We ran r2SCAN on SrMg3Ir (space group P4/nmm) and found that its N_4d(E_F) of Sr in states/(eV·Sr atom) is 0.87 and its N_5d(E_F) of Ir in states/(eV·Ir atom) is 0.15.
We ran r2SCAN on YAu6Ga2 (space group C2/m) and found that its N_4d(E_F) of Y in states/(eV·Y atom) is 0.59, its N_5d(E_F) of Au in states/(eV·Au atom) is 0.085, its N_4s(E_F) of Ga in states/(eV·Ga atom) is 0.095 and its N_4p(E_F) of Ga in states/(eV·Ga atom) is 0.39.
When orthorhombic Lu2Co3Ga9 intermetallic (space group Cmcm) is calculated with r2SCAN, the N_5d(E_F) of Lu in states/(eV·Lu atom) is 0.44, the N_4f(E_F) of Lu in states/(eV·Lu atom) is 0.002, the N_3d(E_F) of Co in states/(eV·Co atom) is 0.69, the N_4s(E_F) of Ga in states/(eV·Ga atom) is 0.023 and the N_4p(E_F) of Ga in states/(eV·Ga atom) is 0.15.
We ran r2SCAN on orthorhombic CrCoNi6 intermetallic (space group Amm2) and found that its N_3d(E_F) of Cr in states/(eV·Cr atom) is 0.89, its N_3d(E_F) of Co in states/(eV·Co atom) is 0.99 and its N_3d(E_F) of Ni in states/(eV·Ni atom) is 0.93.
When IrSb2 (space group Pnnm) is calculated with r2SCAN, the N_5d(E_F) of Ir in states/(eV·Ir atom) is 0.31, the N_5s(E_F) of Sb in states/(eV·Sb atom) is 0.018 and the N_5p(E_F) of Sb in states/(eV·Sb atom) is 0.27.
When trigonal NbWMn4 intermetallic (space group P-3m1) is calculated with r2SCAN, the N_4d(E_F) of Nb in states/(eV·Nb atom) is 0.86, the N_5d(E_F) of W in states/(eV·W atom) is 0.89 and the N_3d(E_F) of Mn in states/(eV·Mn atom) is 0.53.
When monoclinic Ca2InBi3 intermetallic (space group C2/c) is calculated with r2SCAN+rVV10, the N_3d(E_F) of Ca in states/(eV·Ca atom) is 0.23, the N_5s(E_F) of In in states/(eV·In atom) is 0.12, the N_5p(E_F) of In in states/(eV·In atom) is 0.40, the N_6s(E_F) of Bi in states/(eV·Bi atom) is 0.024 and the N_6p(E_F) of Bi in states/(eV·Bi atom) is 0.48.
When Y3ThRu4 (space group R-3m) is calculated with r2SCAN, the N_4d(E_F) of Y in states/(eV·Y atom) is 0.23, the N_6d(E_F) of Th in states/(eV·Th atom) is 0.24, the N_5f(E_F) of Th in states/(eV·Th atom) is 0.074 and the N_4d(E_F) of Ru in states/(eV·Ru atom) is 0.50.